Simulation summary

- Y-doped zinc-blende AlN (8.33% of cations replaced), zero pressure, one Al44Y4N48 SQS: LDA (remark: not checked against measurements) energy relative to the wurtzite phase 33.3 meV per formula unit
- amorphous SiO2 surface carrying 4.1 × 10¹⁴ OH/cm², band of the bend of OH bonded to Si (mixed with the Si-O stretch of OH bonded to Si; motion of the slab's own bonds; one mode per cell) at the reacting site after the step O-H* + O-Ru(EtCp)* → (O)2Ru* + EtCpH (earlier: Ru(EtCp)(dmpd) binds at O-H and loses dmpd as Hdmpd; dmpd = 2,4-dimethylpentadienyl), simulation cell of 1.5 nm²: r2SCAN+rVV10 (remark: one small patch, and a learned potential made the glass; the product may have lower forms) contribution of the assigned motion to the band 51 %
- W2C (tungsten semicarbide) in No. 162, interstitial N diffusion, at the rate-limiting saddle point for three-dimensional migration, N adjacent to 6 W and 1 C, host C shifted off the lattice sites, while at equilibrium N replaces one C and pushes it out: r2SCAN N Bader charge -1.60 e, V_Bader(N) 8.7 Å^3
- amorphous InGaZnO_x (In/Ga/Zn molar ratio 3/1/1), O atom (bonded to 3 In at 2.10 to 2.16 Å), defect-free quenched configuration #8: HSE06 on r2SCAN geometries (remark: such values missed their lab check; a learned potential made the glass) ¹⁷O NMR quadrupolar coupling parameter C_Q 5.12 MHz
- ordered Hf0.5Zr0.5O2 in No. 7, Al replacing Hf complexed with Ta replacing Hf, polar orthorhombic phase, Hf and Zr in alternate (001) planes, charge +1, spin 1/2, about C1 symmetry, nucleus: Ta with 7 O at 1.92 to 2.28 Å, part of the defect, 4.18 Å from the atom with the most spin: r2SCAN on HSE06 geometries (remark: transition-metal guests' couplings missed their lab check; the isotropic part lacks core polarization; in a test radical the isotropic part was over 25% off the all-electron value) dipolar hyperfine coupling constant of ¹⁸¹Ta (T in A∥ = a_iso + 2T) 0.41 MHz
- otherwise adsorbate-free Ge(001)-(2×1), reaction SbH* → Sb* + H* (decomposition of an adsorbed fragment; the group's H moves to a surface Ge atom that is two bonds from its site) bridging the two atoms of one dimer (Ge and Ge), surface supercell of 2.56 nm²: RPBE//r2SCAN+rVV10 (remark: r2SCAN+rVV10 missed its lab check on barriers) ΔE‡ 0.78 eV, barrier for the reverse reaction 0.61 eV
- C in Fd-3m, Be on C's site next to interstitial H, net spin 1 μB at charge 0 and 0 μB at charge -1: HISS (remark: such values missed their lab check) vertical emission energy for radiative electron capture at charge state 0 4.53 eV, vertical optical ionization energy, electron to the conduction band, initial charge state -1 5.34 eV, Eem^vert (h⁺ capture, initial q = -1) 0.68 eV, E_abs for hole photoemission to the valence band from q = 0 (vertical) 1.49 eV
- ZrSi2 (zirconium disilicide) in No. 63, interstitial He diffusion: r2SCAN (remark: not checked against measurements; reaching this path from the most stable site may cost more) migration energy for three-dimensional diffusion excluding zero-point energy 1.89 eV, zero-point-corrected energy barrier to three-dimensional migration 1.87 eV
- NH2/NH-terminated β-Si3N4(0001) (6.0 NH2 nm⁻², 6.0 NH nm⁻²), band of the N-H stretch of hydrogen-bonded NH2 bonded to Si (the higher in wavenumber of 2 such; one mode per cell) at the reacting site before the step N-Hf(NH2)(NMe2)2* + NH3 → N-Hf(NH2)2(NMe2)* + HNMe2 (earlier: Hf(NMe2)4 binds at N-H and loses NMe2 as HNMe2, then NH3 replaces the grafted group's NMe2 with NH2, releasing HNMe2), simulation cell of 1.5 nm²: PBEsol mean bond distance of the stretching bonds 1.024 Å
- a-HfO2 on monolayer WSe2, O atom (bonded to 3 Hf at 1.97 to 2.20 Å; 5.0 Å from the defect's centre; 3.3 Å into the amorphous HfO2 from the interface) at a Se vacancy with added 2 F (charge -2; 1.2 Å into the monolayer WSe2 from the interface) in a stack: PBEsol ΔSCF on HSE06+D3(BJ) geometries (remark: atoms' shifts narrowly missed their lab check; one small model of the interface) O 1s core-level shift (CLS) referenced to the same atom in the defect-free cell -0.72 eV, initial-state O 1s binding energy shift relative to the same atom in the defect-free structure -0.78 eV, final-state (screening) contribution to the O 1s binding energy shift relative to the same atom in the defect-free structure 0.06 eV
- RhH(CO)3 + N2O → RhH(O)(CO)3 + N2 (O transfer, gas phase): ωB97X-D3(BJ) (remark: a species has a lower, rearranged form) newly formed Rh–O bond distance in product 1 1.81 Å, Mayer bond order between the newly bonded Rh and O atoms in the first product 1.42, q_Rh (Hirshfeld, product 1) 0.31 e
- rhombohedral perovskite lanthanum aluminum oxide, N interstitial defect: DD-RSH-CAM (remark: a lower state may be missing; this method missed its lab check on levels) FWHM at 300 K of the luminescence from hole capture by a centre of charge -1 0.84 eV
- amorphous Ga-Zn oxide (Ga:Zn = 1:5), O atom (bonded to 4 Zn; 3.32 Å from the defect) at an O vacancy (charge +2; the missing O was bonded to 5 Zn; nearest metals Zn at 2.3 Å, Zn at 2.3 Å, Zn at 2.4 Å, Zn at 2.6 Å and Zn at 2.7 Å): r2SCAN (remark: not checked against measurements; a learned potential made the glass; includes a lasting rearrangement of the glass; without the cell's charged background, about 0.2 eV higher per unit of positive charge; with the core hole its sign may differ) initial-state O 1s core-level shift (CLS) from the mean O binding energy in the defect-free film 0.09 eV, initial-state ΔBE(O 1s) vs. the same atom without the defect -0.01 eV
- Ag (elemental silver) in No. 225, Zn replacing Ag at the coherent twin interface with (111) twin plane, with respect to the same site in the bulk: r2SCAN (VASP) (remark: not checked against measurements) site energy ΔE in a hexagonal (ABA) stacking environment, 0.0 Å from the central plane of the planar defect -0.011 eV, segregation energy in a cubic-stacked layer 2.4 Å from the fault centre 0.000 eV, segregation energy in a cubic-stacked layer 4.8 Å from the fault centre -0.001 eV
- monoclinic HfO2 in P21/c, N on O's site next to Zr on Hf's site, charge +2, spin 1/2, on the O site with 3 Hf at a mean 2.08 Å, about C1 symmetry, nucleus: Hf with 7 O at 2.06 to 2.28 Å, 3.09 Å from the atom with the most spin: PBEsol on HSE06 geometries (remark: the isotropic part lacks core polarization) isotropic hyperfine coupling constant of ¹⁷⁷Hf 19.6 MHz, ¹⁷⁷Hf anisotropic hyperfine parameter b (A∥ = a + 2b) 1.95 MHz
- hexagonal La2O3 in P-3m1, Hf on La's site next to Sr on La's site, in its lowest form at each charge: r2SCAN (remark: the supercell may bias an open shell's anisotropy; unreliable, as a carrier is only weakly bound; not checked against measurements) dΔE_f/dε for (001) in-plane biaxial strain (positive in tension), q = -1, εF = 0 at the VBM 51 meV/%, rate of change of the formation energy with uniaxial-stress tensile strain along [100], q = -1, Fermi energy at the valence band edge, lowest value over orientations 5 meV/%, maximum strain derivative of the defect formation energy over orientations, uniaxial tension along [100], charge state -1, Fermi level at the VBM 14 meV/%